First-principles data

Within r²SCAN with spin–orbit coupling, monoclinic GeAsP (C2) is found to have an energy separation of the spin-split valence bands of 14 meV and a spin splitting of the conduction band of 24 meV.

Within r²SCAN with spin–orbit coupling, monoclinic C3H4N4Na2O7 (C2/c) is found to have an energy separation of the spin-split valence bands of 0.00 meV, a valence-band spin-splitting strength α_v of 0.00 eV Å, a spin splitting of the conduction band of 0.00 meV and a conduction-band spin-splitting coefficient α of 0.00 eV Å.

orthorhombic InCaNaBr4 (Imma) was studied in r²SCAN with spin–orbit coupling, where its energy separation of the spin-split valence bands equals 0.00 meV, its valence-band spin-splitting strength α_v equals 0.00 eV Å, its spin splitting of the conduction band equals 0.00 meV and its conduction-band spin-splitting coefficient α equals 0.00 eV Å.

orthorhombic Nb2BaNa2O7 (Imm2) was studied in r²SCAN with spin–orbit coupling, where its energy separation of the spin-split valence bands equals 0.00 meV, its spin splitting of the conduction band equals 11 meV and its conduction-band spin-splitting coefficient α equals 0.17 eV Å.

Within r²SCAN with spin–orbit coupling, tetragonal C12H12Ag2N8Zn (P-421c) is found to have an energy separation of the spin-split valence bands of 0.00 meV and a spin splitting of the conduction band of 0.00 meV.

C4H5AgN4O3 (P21) was studied in r²SCAN with spin–orbit coupling, where its energy separation of the spin-split valence bands equals 0.00 meV and its spin splitting of the conduction band equals 0.00 meV.

monoclinic C2H4K2N8O2 (P21/c) was studied in r²SCAN with spin–orbit coupling, where its energy separation of the spin-split valence bands equals 0.00 meV, its valence-band spin-splitting strength α_v equals 0.00 eV Å, its spin splitting of the conduction band equals 0.00 meV and its conduction-band spin-splitting coefficient α equals 0.00 eV Å.

Within r²SCAN with spin–orbit coupling, tetragonal Ta2AcCsO7 (P4/mmm) is found to have an energy separation of the spin-split valence bands of 0.00 meV, a valence-band spin-splitting strength α_v of 0.00 eV Å, a spin splitting of the conduction band of 0.00 meV and a conduction-band spin-splitting coefficient α of 0.00 eV Å.